An O atom (neighbours Ga at 1.83 Å (which has 3 O), In at 2.13 Å (5 O), In at 2.15 Å (6 O); 2.91 Å from the defect) at an O vacancy (charge +1; the missing O was bonded to 2 Ga and 1 Zn; nearest metals Ga at 1.7 Å, Ga at 1.9 Å, Zn at 2.3 Å, Ga at 3.6 Å and In at 3.8 Å) in low-density a-InGaZnO4 model with ρ = 4.75 g·cm⁻³ was studied in r2SCAN meta-GGA (remark: not checked against measurements; a learned potential made the glass; this form is never the stable one in HSE06), where its isotropic ¹⁷O hyperfine coupling equals -36.5 MHz, its principal ¹⁷O hyperfine value (smallest in size) equals -23.7 MHz, its principal ¹⁷O hyperfine value (middle in size) equals -23.9 MHz and its principal ¹⁷O hyperfine value (largest in size) equals -62.0 MHz.